With r2SCAN on HSE06 geometries, we obtain for the Hf interstitial (Hf$_{\mathrm{i}}$) in Si (charge +1, spin 3/2, about Td symmetry, nucleus: Si with 4 Si at 2.35 to 2.36 Å, 5.96 Å from the atom with the most spin, mean of 12 alike) (remark: the isotropic part lacks core polarization) an isotropic ²⁹Si hyperfine parameter A$_{iso}$ of -4.35 MHz and a b(²⁹Si) (A∥ = a + 2b) of -0.29 MHz.